{"formula": "elementary step CH3NCH2* → CH3NCH* + H* on the Si-terminated (210) surface of TiSi (cell with b < c < a)", "xc": "harmonic transition-state theory on RPBE//rev-vdW-DF2", "log₁₀ of the forward rate constant k_f (s⁻¹) at 200 °C": 5.9, "log₁₀ of the forward rate constant k_f (s⁻¹) at 300 °C": 7.2, "log₁₀ of the forward rate constant k_f (s⁻¹) at 400 °C": 8.1, "lg(k_rev/s⁻¹) at 300 °C, site-normalised, unit coverages": 9.0, "log10 of the reactive sticking coefficient at 300 °C": -5.6}
{"formula": "OH-terminated amorphous Ta2O5 (4.7 OH/nm²)", "case": "reaction O-H* + AlMe2Cl → O-AlMeCl* + CH4 (first ligand exchange), periodic surface cell, 1.27 nm²", "xc": "rev-vdW-DF2//r2SCAN+rVV10", "remark": "r2SCAN+rVV10 missed its lab check on barriers; one patch of a glass that a learned potential made; other bonds change too", "transition-state energy relative to the adsorbed state [eV]": 0.62}
{"formula": "gaseous GaMe", "case": "name: methylgallium", "xc": "ωB97M-V without VV10//ωB97X-D3(BJ)", "net dipole moment [D]": 0.27}
{"formula": "aqueous equilibrium [TiOCl2(OH)2(H2O)]²⁻ + Cl⁻ + H⁺ ⇌ [TiOCl3(OH)]²⁻ + 2 H2O", "xc": "r2SCAN-D4/SMD//B3LYP-D4 with 12 explicit outer waters", "remark": "not checked against measurements, and ωB97M-V/SMD's mean absolute error on binding constants is 1.8 log units; a species often fell apart among outer waters", "common logarithm of the reaction equilibrium constant at 25 °C": -2.1}
{"formula": "L12 NbZn3", "sg": "Pm-3m", "case": "r2SCAN structure", "xc": "r2SCAN + Boltzmann transport with a constant mean free path", "remark": "not checked against measurements", "relative resistivity change in a transverse magnetic field (orbital effect, averaged over three axes, B times mean free path of 100 T nm) [%]": 0.63, "relative resistivity change in a transverse magnetic field (orbital effect, averaged over three axes, B times mean free path of 1000 T nm) [%]": 22, "orbital Δρ/ρ (B ∥ I, three-axis average, Bℓ = 100 T nm) [%]": 0.21, "orbital Δρ/ρ (B ∥ I, three-axis average, Bℓ = 1000 T nm) [%]": 5.0}
{"formula": "a-InGaO (In:Ga = 1:2)", "case": "Ga atom (bonded to 5 O; 3.96 Å from the defect) at an O vacancy holding two H (charge +2; as one H on metal and a hydroxyl; the missing O was bonded to 4 Ga; nearest metals Ga at 1.8 Å, Ga at 2.0 Å, Ga at 2.2 Å, Ga at 2.2 Å and Ga at 3.3 Å)", "xc": "r2SCAN", "remark": "such values missed their lab check; a learned potential made the glass; the sign means little, as η is near 1", "⁷¹Ga quadrupole coupling C_Q (eQV_zz/h) [MHz]": 22.9, "electric-field-gradient (EFG) asymmetry η": 0.91}
{"formula": "PtSi", "sg": "#62", "case": "jump of one matrix silicon atom into an adjacent vacant silicon site, jump vector (-0.36, -0.5, -0.17) in fractional coordinates, jump length 2.86 Å", "xc": "RPBE + a wind-force scattering model", "remark": "the same calculation in r2SCAN missed its lab check; the crystal distorts easily, so it may depend on the cell; its sign is often wrong in transition metals", "electron-wind parameter K = ρZ_wind for I ∥ jump vector, counted negative when the wind drives the atom along the electron flow [uOhm cm]": -77}
{"formula": "bare NiSi (010) substrate (Pnma axes, b < a, c)", "case": "C atom (in C8H13Pt; bonded to H, 2 C and Pt; one of 4 alike) of reacted Pt(MeCp)Me3 (split into C8H13Pt (on Si) and CH3 (on Si)), adsorbed at a surface density of 0.89 × 10¹⁴ per cm²", "xc": "r2SCAN+rVV10", "remark": "the thin slab distorts; the surface is metastable, as it has a lower form; other products may be lower", "bond length d(C-H) [Å]": 1.08, "min. C-C bond distance [Å]": 1.42, "longest C-C bond distance [Å]": 1.43, "bond length d(C-Pt) [Å]": 2.39, "z coordinate relative to the highest non-hydrogen atom of the slab without adsorbate [Å]": 4.8}
{"formula": "amorphous 5:1:3 indium-gallium-zinc oxide", "case": "O atom (bonded to 3 In and 1 Zn at 1.98 to 2.26 Å), defect-free, melt-quenched sample 4", "xc": "LAK on r2SCAN geometries", "remark": "such values missed their lab check; a learned potential made the glass", "¹⁷O QCC (C_Q) [MHz]": 2.33}
{"formula": "gas-phase electron-impact dissociative ionization TaF3Cl2 + e⁻ → F⁺ + TaF2Cl2 + 2e⁻", "xc": "B2GP-PLYP-D3(BJ)//ωB97X-D3(BJ)", "remark": "not checked against measurements", "minimum energy thermochemically required for the reaction at 0 K [eV]": 23.12}
{"formula": "splitting of chemisorbed C2H5 into adsorbed CH3CH and a hydrogen adatom on Si-terminated WSi2(112) with the tetragonal structure", "xc": "optB88-vdW//rev-vdW-DF2", "remark": "the same calculation in rev-vdW-DF2 missed its lab check; the barrier may be too low, as DFT didn't follow the whole path", "energy barrier for the surface reaction from the adsorbed initial state [eV]": 1.61}
{"formula": "m-HfO2(001)/a-SiO2 heterostructure", "case": "Hf atom (bonded to 6 O at 1.90 to 2.64 Å; 2.5 Å from the defect's centre; 0.8 Å into the monoclinic HfO2 from the interface) at an O vacancy (charge +1; spin moment 1 μB; 2.6 Å into the monoclinic HfO2 from the interface) in a stack", "xc": "HSE06 ΔSCF", "remark": "atoms' shifts narrowly missed their lab check; one small model of the interface; the mean of any spin-split line; includes a move of the unpaired electrons, which photoemission may not show; the frozen core made Hf's shifts 21% too large in test molecules", "Hf 4f BE shift vs. the same atom without the defect [eV]": 0.08}
{"formula": "clean W(110)", "case": "reaction Mo(NtBu)2(NMe2)2 → Mo(NtBu)(NMe2)2* + NtBu* (Mo(NtBu)2(NMe2)2 = bis(tert-butylimido)bis(dimethylamido)molybdenum) at a full inhibitor layer of pyridine (bound by pyridine → C5H4N* + ½ H2; 4.7 per nm²), cell footprint 1.48 nm², gas pressure set to 10 Pa", "xc": "transition-state theory on optB88-vdW//r2SCAN+rVV10", "remark": "not checked against measurements; a surface atom is drawn up, over an unknown barrier; from a constrained structure, not a true saddle; with estimated vibrations", "log10 of the first-order rate constant for reaction of the adsorbed species, in s⁻¹, at 250 °C": -47.3}
{"formula": "amorphous InGaZnO4 of low density (5.24 g/cm³)", "case": "O atom (neighbours Zn at 1.92 Å (which has 3 O), Zn at 1.94 Å (4 O), In at 2.08 Å (5 O); 2.77 Å from the defect) at interstitial H (charge -1; as H on metal; nearest metals Zn at 1.8 Å, In at 1.9 Å, In at 2.8 Å, Ga at 2.8 Å and In at 3.1 Å)", "xc": "r2SCAN ΔSCF", "remark": "not checked against measurements; a learned potential made the glass; usually not the lowest form at this charge; without the cell's charged background, about 0.2 eV higher per unit of positive charge", "O 1s core-level shift (CLS) from the mean O binding energy in the pristine film [eV]": -0.76}
{"formula": "step NH* + O* → OH* + N* on the (321) facet of Mo", "xc": "harmonic transition-state theory on optB88-vdW//rev-vdW-DF2", "remark": "the same calculation in rev-vdW-DF2 missed its lab check on barriers", "base-10 logarithm of the per-site forward rate constant in s⁻¹ at 200 °C and unit coverages": 4.4, "base-10 logarithm of the per-site forward rate constant in s⁻¹ at 300 °C and unit coverages": 5.8, "base-10 logarithm of the per-site forward rate constant in s⁻¹ at 400 °C and unit coverages": 6.9, "lg(k_rev/s⁻¹) at 300 °C, site-normalised, unit coverages": 10.0}
{"formula": "gaseous CoF2(OH)", "case": "name: difluoro(hydroxo)cobalt", "xc": "binary-encounter-Bethe (BEB) theory on Hartree-Fock orbitals with an ωB97M-V threshold", "remark": "not checked against measurements; Hartree-Fock's electronic state may differ from DFT's", "total electron-impact ionization cross section at 15 eV [Å²]": 0.101, "total electron-impact ionization cross section at 20 eV [Å²]": 0.807, "total electron-impact ionization cross section at 30 eV [Å²]": 2.63, "total electron-impact ionization cross section at 50 eV [Å²]": 4.69, "total electron-impact ionization cross section at 70 eV [Å²]": 5.61, "total electron-impact ionization cross section at 100 eV [Å²]": 6.07}
{"formula": "α-cristobalite SiO2(101) with 4.9 single silanols per nm²", "case": "surface O atom (bonded to Si, and to Al of the adsorbate; 0.3 Å below the adsorbate-free surface's top heavy atom) beside the adsorbed product of the step O-AlMe(OiPr)* + O3 → O-Al(OiPr)(CH2-OOOH)* (earlier: AlMe2(OiPr) monomer binds at O-H and loses Me as CH4), coverage 0.61 per nm²", "xc": "r2SCAN on r2SCAN+rVV10 geometries", "remark": "the product may have lower forms", "Bader effective charge of oxygen in the ground state [e]": -1.62, "q_Bader(O) with the core hole (hole charge included) [e]": -0.89}
{"formula": "GaN:Mg (P63mc, [Mg] = 2.7×10²¹ cm⁻³, 6.25% of Ga sites)", "case": "periodic neutral impurities, r2SCAN lattice of the undoped host, spin-orbit coupling neglected", "xc": "TASK on r2SCAN geometries", "remark": "the same calculation in HSE06 missed its lab check", "calculated doped-minus-undoped band gap difference using the host-like band edges [eV]": 0.094}
{"formula": "Cp adsorbed on Al/Ni-terminated NiAl(110) precovered with 3.7 I per nm²", "case": "cell cross-section 1.64 nm^2", "xc": "rev-vdW-DF2", "remark": "this method missed its lab check on clean surfaces; the clean surface's cell may differ in width", "adsorption energy difference from the bare surface (positive if weaker) [eV]": -0.14}
{"formula": "bare Cu(111)", "case": "reaction SiH4 → SiH3* + H*, 0.88 nm² cell", "xc": "rev-vdW-DF2//r2SCAN+rVV10", "remark": "r2SCAN+rVV10 missed its lab check on barriers; the saddle may be that of another motion", "ΔE‡ (from the adsorbed state) [eV]": 0.02, "TS energy relative to separated reactants [eV]": -0.19, "greatest barrier out of a local minimum on the reaction path [eV]": 0.10}
{"formula": "W native oxide, modeled as a-WO3 with 4.1 OH/nm²", "case": "reaction O-H* + MoO2Cl2 → O-MoO2Cl* + HCl at a full inhibitor layer of ethanol (bound by EtOH + OH* → C2H5O* + H2O; 3.4 per nm²), less one molecule per cell,, cell footprint 1.46 nm², gas pressure set to 10 Pa", "xc": "transition-state theory on rev-vdW-DF2//r2SCAN+rVV10", "remark": "not checked against measurements; from a constrained structure, not a true saddle; one patch of a glass that a learned potential made; with estimated vibrations", "log10(r_net / s⁻¹) per site at 250 °C, competing reactions neglected": -1.5, "log10(r_net / s⁻¹) per site at 400 °C, competing reactions neglected": -1.3, "log10(r_net / s⁻¹) per site at 550 °C, competing reactions neglected": -1.2}
{"formula": "Cl⁻ + ReCl4⁺ ion-pair channel of gas-phase ReCl5 under electron impact", "xc": "r2SCAN-D4//ωB97X-D3(BJ)", "remark": "not checked against measurements", "minimum energy thermochemically required for the reaction at 0 K [eV]": 7.26}
{"formula": "bare TiN(100)", "case": "reaction Ru(tmm)(CO)3 → Ru(tmm)(CO)2* + CO* (Ru(tmm)(CO)3 = tricarbonyl(trimethylenemethane)ruthenium) at a full inhibitor layer of HCOOH (bound by HCOOH → CHO2* + ½ H2; 5.6 per nm²), 1.78 nm² cell", "xc": "r2SCAN+rVV10", "remark": "not checked against measurements; a product has no bond to the surface, and might desorb", "reaction energy with the products still adsorbed, referenced to the separated reactants [eV]": 1.26}
{"formula": "ZrSi", "sg": "#63", "case": "off-center Cl on the Si site", "xc": "PBEsol", "remark": "not checked against measurements", "defect formation energy relative to the lowest-energy Cl site at the Zr-rich limit where a native defect becomes spontaneous [eV]": 0.00, "defect formation energy relative to the lowest-energy Cl site at the Si-rich limit where a native defect becomes spontaneous [eV]": 1.15, "ΔE_f relative to the most stable Cl site (midpoint chemical potentials) [eV]": 0.00}
{"formula": "gas-phase reaction AlH2(Me-amd) → AlH + HMe-amd", "case": "HMe-amd: N,N'-dimethylacetamidine, Me-amd: N,N'-dimethylacetamidinate", "xc": "transition-state theory on PBE0-D3(BJ) with Lindemann falloff", "remark": "the same calculation in ωB97M-V missed its lab check on main-group rates; the saddle lies below the separated products; a bond opens before this saddle, over an unknown barrier", "log10 of the upper limit to the rate constant in s⁻¹ at 300 °C in 100 Pa of N2": -10.7}
{"formula": "Ge-doped 3C-SiC (F-43m, 7.6×10²⁰ cm⁻³, 1.56% of C sites substituted)", "case": "periodic neutral impurities, r2SCAN lattice of the undoped host, spin-orbit coupling neglected", "xc": "r2SCAN", "remark": "not checked against measurements", "doping-induced shift of the lowest level of the split conduction band edge [eV]": -0.105, "spectral weight of the lowest level of the split conduction band edge [%]": 33, "doping-induced energy shift of the second level from the bottom of the split CB edge manifold [eV]": 0.031, "spectral weight (split conduction band edge, 2nd-lowest level) [%]": 66}
{"formula": "θ-Al2O3", "sg": "C2/m", "case": "interstitial H, charge 0, spin 1/2, about Cs symmetry, nucleus: O with 3 Al at 1.77 to 1.87 Å, 2.21 Å from the atom with the most spin, mean of 2 alike", "xc": "HSE06", "remark": "this charge is never the stable one", "p-orbital spin population in the atom's PAW sphere [electrons]": 0.033}
{"formula": "wurtzite ZnO", "case": "stress-free, uniform polarization reversal through the layered hexagonal structure", "xc": "LDA", "remark": "not checked against measurements", "polarization switching barrier [meV per formula unit]": 124.4}
{"formula": "ordered Hf0.5Zr0.5O2", "sg": "#7", "case": "N_i defect, polar orthorhombic phase, Hf and Zr in alternate (001) planes, charge +3, C1 symmetry, local vibrational mode: the 2nd highest of 2", "xc": "r2SCAN", "remark": "its lab check passed, but had no case like this; may lie within the host's longitudinal optical band", "harmonic vibrational frequency [cm-1]": 800}
{"formula": "a-InZnO (In:Zn = 1:3)", "case": "O atom (neighbours Zn at 1.84 Å (which has 4 O), Zn at 1.84 Å (4 O), In at 2.11 Å (4 O); H at 2.26 Å; 2.26 Å from the defect) at an O vacancy holding one H (charge -1; as H on metal; the missing O was bonded to 1 In and 3 Zn; nearest metals In at 1.4 Å, Zn at 1.8 Å, Zn at 2.1 Å, Zn at 2.7 Å and Zn at 3.3 Å)", "xc": "r2SCAN", "remark": "not checked against measurements; a learned potential made the glass; it may ionize in a larger cell; metals trap two of the electrons, and in HSE06 such forms are almost never as stable as charge +1; without the cell's charged background, about 0.2 eV higher per unit of positive charge; with the core hole its sign may differ", "initial-state contribution to the O 1s binding energy shift from the average over O atoms in the defect-free film [eV]": -1.11, "initial-state ΔBE(O 1s) vs. the same atom without the defect [eV]": -1.66}
{"formula": "one Bi atom on free-standing monolayer 1H-MoS2 with a vacancy of one Mo and all its six S neighbours", "xc": "HSE06+rVV10 on r2SCAN+rVV10 geometries", "remark": "the same calculation in r2SCAN+rVV10 missed its lab check; the empty opening is metastable", "depth of the deepest binding site below the free-atom energy (positive if bound) [eV]": 6.62, "energy relative to an adatom on the pristine sheet at its deepest site [eV]": -6.26}
{"formula": "wurtzite GaN", "sg": "#186", "case": "lithium diffusing interstitially, path: the lowest for long-range travel along one line, charge +1", "xc": "PBEsol", "remark": "not checked against measurements", "minimum eigenvalue of ΔP_ij = P_ij(saddle) − ⟨P_ij(ground state)⟩, averaged over orientations, P being the elastic dipole tensor (positive for expansion) [eV]": -2.2, "ΔP_2 (ΔP_1 ≤ ΔP_2 ≤ ΔP_3), principal values of the saddle-point elastic dipole minus the orientation-averaged ground-state dipole, positive = expansive [eV]": 3.9, "ΔP_max, largest principal elastic dipole of the transition state after subtracting the orientation-averaged ground-state dipole (positive for dilatation of the crystal) [eV]": 3.9}